Compound & Symmetry & Case & Method & Remark & Result \\
\hline
L12 LuAl3 & Pm-3m & on the lattice of LuGa3 & DFT-PBE & - & direction-averaged Drude plasma frequency 6.046 eV; orientationally averaged ρλ figure of merit 12.27 10⁻¹⁶ Ω m²; νH 0.182; polycrystalline longitudinal sound velocity 5.181 km s⁻¹; S-wave velocity of the polycrystalline material 3.231 km s⁻¹; θD from the mean sound velocity 398.8 K \\
Co2ZrV2 & I4/mmm & - & DFT-PBEsol & doubtful & direction-averaged Drude plasma frequency 2.294 eV; Drude ħω_p (ab-plane component) 2.504 eV; ωp ∥ c 1.800 eV \\